Simulation summary

crystal; system; functional; remark; ²⁹Si a_iso [MHz]; A_dip(²⁹Si) (A∥ = A_iso + 2A_dip) [MHz]
c-silicon; vacancy (V(Si)), charge -1, spin 1/2, about C2v symmetry, nucleus: Si with 4 Si at 2.36 to 2.40 Å, 2.4 Å from the atom with the most spin, mean of 2 alike; PBEsol on HSE06 geometries; "not the lowest state that a search found; the ground state is unsure; the isotropic part lacks core polarization"; -27.4; -4.96